Crystal & Symmetry & System & Method & Remark & Result \\
\hline
hafnium metal (Hf) & P6$_{3}$/mmc & O$_{\mathrm{i}}$ diffusion, at the highest saddle for diffusion in three dimensions, O next to 3 Hf & r2SCAN & - & Bader charge of O -1.39 e; Bader volume of O 11.0 Å³ \\
polar orthorhombic (Pca21) ZrO2 with Si on 6.25% of the cation sites and Ce on 6.25% of the cation sites & - & stress-free, one quasi-random Zr28Si2Ce2O64 cell & LDA & not checked against measurements & computed band gap (counting any defect levels) 2.03 eV \\
reaction WSCl$_{3}$(g) + e⁻ → WCl$_{3}$⁺(g) + S(g) + 2e⁻ & - & - & r2SCAN-D4//ωB97X-D3(BJ) & not checked against measurements; a ground state's spin is unsure & thermochemical threshold energy at 0 K 13.24 eV \\
free-standing (010) slab of monoclinic (P21/c) HfO$_{2}$ with 6 cation layers & - & 1×2 cell, bare & r2SCAN+rVV10 & not checked against measurements & surface stress along the cell's 5.09 Å edge (positive if tensile) 0.91 N/m; surface stress perpendicular to the cell's 5.09 Å edge (positive if tensile) 5.23 N/m; magnitude of the shear surface stress along the cell's 5.09 Å edge 0.34 N/m \\